DFT results

Task: estimate the PBEsol result for tetragonal ordered HgS0.8Te0.2 (I-4m2).
Answer: formation energy per atom -0.15 eV atom⁻¹

Q: What does LDA give for tetragonal Al2In (I4/mmm) (at 8 GPa) (remark: doubtful)?
A: The mean Fermi speed is 11.84 10⁵ m/s.

Q: What does PBEsol give for orthorhombic AlAsGaIn2Sb3 (Amm2) (+1.8% shear strain between [001] and [010])?
A: The E_strained − E_unstrained is 0.971 meV atom⁻¹ and the tangential stress is 0.570 GPa.

Q: What does PBE0@PBE give for trigonal Br2Ca6ClP3 (P31m)?
A: The calculated smallest direct gap is 3.482 eV.